{"formula": "PdSCl2", "sg": "P-1, #2", "xc": "r2SCAN+rVV10", "total magnetic moment per atom [μB per atom]": 0.00}
{"formula": "K2V4O9", "sg": "P-1, #2", "xc": "r2SCAN+U", "crystal density [g/cc]": 2.92, "energy above the lowest-energy combination of other phases [meV per atom]": 15}
{"formula": "CsTlTe2", "sg": "I-4m2, #119", "xc": "r2SCAN+rVV10", "average volume per atom [Å3/atom]": 40.7}
{"formula": "K2SO4", "sg": "Fd-3m", "xc": "DFT-r2SCAN", "total magnetic moment per atom [μB per atom]": 0.00}